{"formula": "pristine TiN(100)", "case": "reaction WCl5 → WCl4* + Cl* at a full inhibitor layer of acetylacetone (enol) (bound by Hacac → C5H7O2* + ½ H2; 3.4 per nm²), less one molecule per cell,, in-plane cell area 1.78 nm², pressure of the gas 10 Pa", "xc": "transition-state theory on optB88-vdW//r²SCAN+rVV10", "remark": "not checked against measurements; from a constrained structure, not a true saddle; with estimated vibrations", "Arrhenius activation energy of the surface reaction starting from the adsorbed state at 400 °C [eV]": 0.07, "log k (base 10, k in s⁻¹) for the surface reaction from the adsorbed state at 400 °C": 12.7, "log10 of the reactive uptake coefficient at 400 °C": 0.0}
{"formula": "amorphous Ta2O5 with 4.7 OH per nm²", "case": "reaction O-H* + RuCpEt(CO)2 → O-Ru(C5H5)(CO)2* + C2H6 (RuCpEt(CO)2 = dicarbonyl(cyclopentadienyl)(ethyl)ruthenium), 1.27 nm² cell, gas at 10 Pa", "xc": "transition-state theory on optB88-vdW//r²SCAN+rVV10", "remark": "r2SCAN+rVV10 missed its lab check on sticking probabilities; one patch of a glass that a learned potential made; the slab has a lower form", "Arrhenius activation energy of the surface reaction starting from the adsorbed state at 250 °C [eV]": 0.98, "log k (base 10, k in s⁻¹) for the surface reaction from the adsorbed state at 250 °C": 3.1, "log10 of the back-reaction rate constant in s⁻¹ at 250 °C": -2.5, "log10 of the reactive uptake coefficient at 250 °C": -3.7}
{"formula": "a-Al₂O₃ slab with 7.2 surface OH per nm²", "case": "reaction OH* + PhSH → SPh* + H2O (PhSH = benzenethiol), in-plane cell area 1.11 nm², pressure of the gas 10 Pa", "xc": "transition-state theory on optB88-vdW//r²SCAN+rVV10", "remark": "r2SCAN+rVV10 missed its lab check on sticking probabilities; a lower path may exist; one patch of a glass that a learned potential made; the slab has a lower form", "Arrhenius activation energy of the surface reaction starting from the adsorbed state at 250 °C [eV]": 0.88, "log k (base 10, k in s⁻¹) for the surface reaction from the adsorbed state at 250 °C": 2.7, "log10 of the back-reaction rate constant in s⁻¹ at 250 °C": 11.3, "log10 of the reactive uptake coefficient at 250 °C": -4.6}
{"formula": "clean tungsten (110) surface", "case": "reaction MoCp2H2 → MoH(C5H5)2* + H* (MoCp2H2 = bis(cyclopentadienyl)dihydridomolybdenum) at a full inhibitor layer of (dimethylamino)trimethylsilane (bound by SiMe3(NMe2) → SiC5H14N* + ½ H2; 2.0 per nm²), in-plane cell area 1.48 nm², pressure of the gas 10 Pa", "xc": "transition-state theory on optB88-vdW//r²SCAN+rVV10", "remark": "not checked against measurements; from a constrained structure, not a true saddle; the inhibitors move aside, over an unknown barrier; the top may be a constrained point on the way into the layer; with estimated vibrations", "Arrhenius activation energy of the surface reaction starting from the adsorbed state at 250 °C [eV]": 1.05, "log k (base 10, k in s⁻¹) for the surface reaction from the adsorbed state at 250 °C": 1.9, "log10 of the back-reaction rate constant in s⁻¹ at 250 °C": 2.5, "log10 of the reactive uptake coefficient at 250 °C": -8.6}